## scrutinyite (PbO2), substitutional bismuth on the lead site, 1 in 8
LDA results
remark: doubtful: it includes the strain energy of another functional's geometry
ΔE_sub: 0.3 eV

## RuIr3 (space group I4/mmm), substitutional palladium on the ruthenium site, 1 in 8
HSE results
remark: doubtful
ΔE_sub: 0.7 eV